orthorhombic Hf₃BN₂ (Immm), molybdenum dissolved at low concentration / r²SCAN / heat of solution of Mo: 2.10 eV / heat of solution of Mo at saturation: 2.23 eV / change of volume by one atom of Mo: -3.5 Å³
hexagonal Hf₃GaC₂ (P6₃/mmc), molybdenum dissolved at low concentration / r²SCAN / heat of solution of Mo: 0.24 eV / heat of solution of Mo at saturation: 0.49 eV / change of volume by one atom of Mo: -6.4 Å³
cubic Co₂₈Al (I4̄3m), molybdenum dissolved at low concentration / r²SCAN / heat of solution of Mo: 0.16 eV / heat of solution of Mo at saturation: 0.16 eV / change of volume by one atom of Mo: 1.8 Å³
monoclinic Zr₄C₃ (C2/m), molybdenum dissolved at low concentration / r²SCAN / heat of solution of Mo: 1.03 eV / heat of solution of Mo at saturation: 1.12 eV / change of volume by one atom of Mo: -6.0 Å³
rhombohedral Zr₄CN₃ (R3̄m), molybdenum dissolved at low concentration / r²SCAN / heat of solution of Mo: 0.52 eV / heat of solution of Mo at saturation: 0.84 eV / change of volume by one atom of Mo: -4.5 Å³
monoclinic V₈GaC₄ (C2/m), molybdenum dissolved at low concentration / r²SCAN / heat of solution of Mo: 0.16 eV / heat of solution of Mo at saturation: 0.20 eV / change of volume by one atom of Mo: 0.1 Å³
orthorhombic Nb₂N₃ (Pnma), molybdenum dissolved at low concentration / r²SCAN / heat of solution of Mo: -1.25 eV / heat of solution of Mo at saturation: -0.04 eV / change of volume by one atom of Mo: -1.3 Å³
rhombohedral Hf₅CN₄ (R3̄m), molybdenum dissolved at low concentration / r²SCAN / heat of solution of Mo: 0.61 eV / heat of solution of Mo at saturation: 0.76 eV / change of volume by one atom of Mo: -3.1 Å³
monoclinic Hf₅ZrN₆ (C2/m), molybdenum dissolved at low concentration / r²SCAN / heat of solution of Mo: 0.62 eV / heat of solution of Mo at saturation: 0.77 eV / change of volume by one atom of Mo: -3.2 Å³
Sc3Si5 (P-62m), dilute Mo solute / r²SCAN / heat of solution of Mo: 0.07 eV / heat of solution of Mo at saturation: 1.49 eV / change of volume by one atom of Mo: 5.1 Å³
tetragonal Zr₈N₅ (P4̄m2), molybdenum dissolved at low concentration / r²SCAN / heat of solution of Mo: 1.26 eV / heat of solution of Mo at saturation: 1.34 eV / change of volume by one atom of Mo: -5.5 Å³